Simulation summary

Task: estimate the hybrid DFT (HSE06) result for C on O's site next to Cl on O's site in monoclinic ZrO2 [P21/c] (in its lowest form at each charge) (remark: not checked against measurements).
Answer: change in defect formation energy at -1.5% volumetric strain under hydrostatic deformation, charge state +3, Fermi level at the VBM 146 meV, change in defect formation energy at +1.5% volumetric strain under hydrostatic deformation, charge state +3, Fermi level at the VBM -213 meV, E_form(ε_biax = -2%) − E_form(ε_biax = 0), (001) plane, q = +3, E_F = E_V -81 meV, E_form(ε_biax = +2%) − E_form(ε_biax = 0), (001) plane, q = +3, E_F = E_V -159 meV, change in defect formation energy at -1% strain under uniaxial stress along [100], charge state +3, Fermi level at the VBM -32 meV and change in defect formation energy at +1% strain under uniaxial stress along [100], charge state +3, Fermi level at the VBM 16 meV

Task: estimate the hybrid DFT (HSE06) result for the S_C–B_C complex in cubic diamond (carbon) (lowest-energy structure taken separately for each charge).
Answer: change in defect formation energy at -1.5% volumetric strain under hydrostatic deformation, charge state +1, Fermi level at the VBM 388 meV, change in defect formation energy at +1.5% volumetric strain under hydrostatic deformation, charge state +1, Fermi level at the VBM -379 meV, ΔE_f at -2% biaxial strain in the (001) plane, lowest-energy defect orientation, q = +1, E_F = E_VBM 1060 meV, ΔE_f at +2% biaxial strain in the (001) plane, lowest-energy defect orientation, q = +1, E_F = E_VBM -631 meV, E_form(ε = -1%) − E_form(ε = 0), uniaxial σ ∥ [110], q = +1, E_F = E_V, lowest-energy orientation 271 meV and E_form(ε = +1%) − E_form(ε = 0), uniaxial σ ∥ [110], q = +1, E_F = E_V, lowest-energy orientation -164 meV

Task: estimate the hybrid DFT (HSE06) result for the Mg_Si–C_Si complex in α-quartz silica [P3221] (lowest-energy structure taken separately for each charge) (remark: depends on the cell's size; not checked against measurements).
Answer: formation energy change ΔE_form of the defect in charge state 0 for a -1.5% hydrostatic change in cell volume -7 meV, formation energy change ΔE_form of the defect in charge state 0 for a +1.5% hydrostatic change in cell volume 7 meV, change in defect formation energy at -2% biaxial strain in the (001) plane for charge state 0 171 meV, change in defect formation energy at +2% biaxial strain in the (001) plane for charge state 0 -255 meV, E_form(ε = -1%) − E_form(ε = 0), uniaxial σ ∥ [100], q = 0, lowest-energy orientation 33 meV and E_form(ε = +1%) − E_form(ε = 0), uniaxial σ ∥ [100], q = 0, lowest-energy orientation -66 meV

Q: What does hybrid DFT (HSE06) give for the N_i–Ti_Si complex in 4H-silicon carbide (lowest-energy structure taken separately for each charge) (remark: not checked against measurements)?
A: The formation energy change ΔE_form of the defect in charge state 0 for a -1.5% hydrostatic change in cell volume is 324 meV, the formation energy change ΔE_form of the defect in charge state 0 for a +1.5% hydrostatic change in cell volume is -315 meV, the change in defect formation energy at +2% biaxial strain in the (001) plane for charge state 0 is -1040 meV, the E_form(ε = -1%) − E_form(ε = 0), uniaxial σ ∥ [100], q = 0, lowest-energy orientation is 92 meV and the E_form(ε = +1%) − E_form(ε = 0), uniaxial σ ∥ [100], q = 0, lowest-energy orientation is -269 meV.